First-principles data

When Ti3GaO6 (R3) is calculated with GGA-PBE (remark: doubtful: it includes the strain energy of another functional's geometry), the energy of mixing from Ga2O3 and Ti2O3 in the R-3c structure is 71.89 meV/atom.